{"compound": "CrCl3 (chromic chloride)", "system": "freestanding sheet", "method": "SevenNet-l3i5 (machine-learned potential)", "mean in-plane Young's modulus of the sheet [N/m]": 35.51}
{"compound": "GaCl3 (gallium chloride)", "system": "freestanding sheet", "method": "DFT (PBEsol)", "mean in-plane Young's modulus of the sheet [N/m]": 30.28}